1. H_i near a-SiO2 on β-Ga2O3(-201), amorphous SiO2 layer, 5.9 Å away from interface 2, bonded to 1 oxygen when the charge is +1 and to 1 silicon when it is -1: r2SCAN (remark: one site in one model; one charge is only metastable; its depth differs with its charge; the same calculation in HSE06 missed its lab check) transition level above valence band of β-Ga2O3 (+1/0) 4.13 eV